* an extra Be atom in amorphous NbN, relaxed from the largest voids, mean over sites: r²SCAN (remark: this method missed its lab check; a learned potential made the glass; the glass settled further at some sites; single hops understate the barrier to diffusion) single-hop diffusion barrier, easiest hop 1.34 eV, saddle-point solution energy of the lowest-barrier hop vs. bulk Be 1.09 eV
* (La, Ga) co-substituted perovskite BaTiO3 (2 La on Ba sites and 2 Ga on Ti sites per 8 formula units), unstressed Cm phase, single quasi-random configuration, pseudocubic frame with a ≤ b ≤ c: r²SCAN+rVV10 (remark: not checked against measurements) cell parameter a 3.954 Å, b lattice parameter 3.971 Å, unit cell parameter c 3.971 Å, volume per formula unit 62.36 Å3, average bond angle at the anions bridging octahedra 174.5 °, max(abs(α − 90°), abs(β − 90°), abs(γ − 90°)) 0.1 °
* quartz-type GeO2, point defect Mg_Ge, net magnetization 1 μB (q = -1), 0 μB (q = -2): HSE06 (remark: such values missed their lab check) structural relaxation energy of the q = -1 state from the atomic positions of the q = -2 state 0.88 eV, HR factor, q = -1, starting at the q = -2 geometry 30, effective phonon energy ħΩ in charge state -1, along the -1/-2 configuration coordinate 22 meV, structural relaxation energy of the q = -2 state from the atomic positions of the q = -1 state 1.18 eV, HR factor, q = -2, starting at the q = -1 geometry 41, effective phonon energy ħΩ in charge state -2, along the -1/-2 configuration coordinate 23 meV
* InGaZnO4 in a low-density amorphous state at 4.75 g/cm³, O atom (neighbours Ga at 1.86 Å (which has 4 O), In at 2.11 Å (5 O), In at 2.11 Å (5 O); 2.7 Å from the defect) at an O vacancy holding two H (charge 0; as two H on metals; the missing O was bonded to 2 In, 1 Ga and 1 Zn; nearest metals In at 2.0 Å, Ga at 2.3 Å, Zn at 2.6 Å, In at 2.6 Å and Zn at 3.5 Å): HSE06 ΔSCF on r²SCAN geometries (remark: not checked against measurements; a learned potential made the glass; includes a lasting rearrangement of the glass) ΔE_B(O 1s) with respect to the pristine-film O average 0.18 eV
* bare (100) surface of TiC, ordered monolayer of the carboxylic acid C9H18O2 (R-COOH → RCOO* + ½ H2, R = octyl): rev-vdW-DF2 (remark: not checked against measurements; a small difference, which magnifies errors) differential reaction energy per molecule from 3.57 to 4.29 molecules/nm² (negative = favorable) -1.7 eV, differential reaction energy per molecule from 4.29 to 5.36 molecules/nm² (negative = favorable) -1.2 eV
* amorphous ternary oxide containing indium and gallium in a mole ratio of 1 to 1, O atom (bonded to 2 In and 1 Ga; 3.84 Å from the defect) at interstitial H (charge -1; as H on metal; nearest metals Ga at 1.5 Å, Ga at 2.6 Å, Ga at 2.9 Å, In at 2.9 Å and Ga at 3.0 Å): r²SCAN (remark: such values missed their lab check; a learned potential made the glass; usually not the lowest form at this charge; includes a lasting rearrangement of the glass) C_Q(¹⁷O) 5.18 MHz, quadrupole asymmetry parameter η 0.52
* aqueous-phase oxidation of the germanium–silicon bond in GeH(OH)2-SiH3 (a model cluster for SiGe) using H2O2 as the oxidant along with HCl, extra explicit H2O: 3, etchant: 1 M and preassociated, oxidation: multistep: ωB97M-V/C-PCM//B3LYP-D4 (remark: this method missed its lab check; in ωB97M-V/SMD it lies below a neighboring minimum, so is no barrier from that side) Gibbs energy change at 25 °C on going from the separated reactants to transition state 1 (Si-O formation accompanied by 2 H transfers) 36.3 kJ mol⁻¹
* amorphous ternary oxide containing indium and zinc in a mole ratio of 1 to 1, In atom (bonded to 5 O and 1 H; to 6 O without the defect; 2.25 Å from the defect) at an O vacancy with one H 3.4 Å away (charge -1; as H on metal; the missing O was bonded to 3 In and 1 Zn; the metals nearest to the vacant site are Zn at 1.6 Å, In at 1.9 Å, In at 1.9 Å, In at 2.8 Å and In at 3.4 Å): r²SCAN (remark: such values missed their lab check, which had only other elements; a learned potential made the glass; it may ionize in a larger cell; metals trap two of the electrons, and in HSE06 such forms are almost never as stable as charge +1) C_Q (e²qQ/h) of ¹¹⁵In -171 MHz, quadrupole asymmetry parameter η 0.07
* Ni2Si in Pnma, no. 62, point defect Pd_Si: RPBE on r²SCAN geometries (remark: not checked against measurements) heat of solution of palladium (references: bulk Pd and bulk Si) 1.68 eV
* SiH2I2* dissociation to SiHI2* + H* on the Co/Si termination of CoSi(100), EtCp-precovered at 1.9 nm⁻², lateral cell area: 1.56 nm²: harmonic transition-state theory on r²SCAN+rVV10//rev-vdW-DF2 (remark: the same calculation in rev-vdW-DF2 missed its lab check on clean surfaces' barriers; it may split as it lands; the slab's lower magnetic state isn't used) lg(k_fwd/s⁻¹) at 200 °C 11.1, lg(k_fwd/s⁻¹) at 300 °C 11.5, lg(k_fwd/s⁻¹) at 400 °C 11.8
* w-AlN, Be_Al-V_Al, charge -1, spin 3/2, about Cs symmetry, nucleus: Al with 4 N at 1.87 to 1.89 Å, 5.02 Å from the atom with the most spin: HSE06 (remark: a state with opposed spins is lower; the ground state is unsure; the sign means little, as η is near 1) quadrupole coupling constant C_Q(²⁷Al) -2.90 MHz, η 0.91
* a-Si2N2O whose surface holds 1.7 NH2, 3.4 OH and 3.4 NH per nm², surface Si atom (bonded to 2 O and N, and to O of the adsorbate; 1.8 Å below the adsorbate-free surface's top heavy atom) beside the adsorbed product of the step NH2* + H2O2 → OOH* + NH3, adsorption density 0.85 nm⁻²: r²SCAN+rVV10 (remark: one small patch, and a learned potential made the glass; the surface is metastable, as it has a lower form; the product may have lower forms) r(Si-O) 1.63 Å, r(Si-N) 1.69 Å, surface–adsorbate Si–O bond length 1.66 Å
* HfZrO4 in Pc, La on Hf's site next to W on Hf's site, an ordered alloy, in its lowest form at each charge: DD-r²SCAN (remark: the supercell may bias an open shell's anisotropy; not checked against measurements) algebraically smallest eigenvalue of P_ij, the elastic dipole tensor, in the -1 charge state with E_F at the valence-band edge (positive if the crystal expands) 13.6 eV, intermediate principal value of the force dipole tensor (elastic dipole, positive for dilation of the crystal) in the -1 charge state, E_F at the valence band top 16.9 eV, P_1 in the -1 charge state for E_F = E_v (elastic dipole principal values ordered P_1 ≥ P_2 ≥ P_3, positive for dilatation of the crystal) 23.1 eV
* freestanding (111)-oriented monoclinic ZrO2 (P21/c) thin film with a thickness of 6 cation layers, bare, doped with 2 N for O and 1 O vacancy per 49 Å² cell, dopants in the outermost cation layer: r²SCAN on r²SCAN+rVV10 geometries (remark: not checked against measurements) energy of solution of nitrogen from NH3, releasing H2O 2.652 eV per N, vacuum-level offset of the doped film minus that of the undoped film (dopant-side face relative to the opposite face) -0.68 eV
* bare Cu(100), C atom (bonded to 3 H and Si; one of 3 alike) of intact adsorbed SiMe3(NMe2), coverage 0.99 per nm²: r²SCAN on r²SCAN+rVV10 geometries (remark: the hole is probably overscreened in this small cell) Bader charge on C in the core-hole state, including the charge of the hole -1.46 e, adsorbate Bader electron gain in the core-hole state (overstates charge transfer) 0.36
* TiN(001)/monoclinic ZrO2(010)/TiN(001) capacitor, added Cl atom (bonded to 2 Zr at 2.53 to 2.61 Å and 1 Ti at 2.54 Å; 2.3 Å into the monoclinic ZrO2(010) from the electrode's outer plane) at Cl on O's site (2.3 Å into the monoclinic ZrO2(010) from the electrode's outer plane) in a stack: r²SCAN (remark: one small model of the interface; the stack has a lower, rebuilt form; includes a wider rearrangement of the stack; the stack's own moments are left out) Cl Bader charge (ground state) -0.73 e, core-hole-induced increase in on-site electron occupation for bands within about 1 eV of E_F 0.02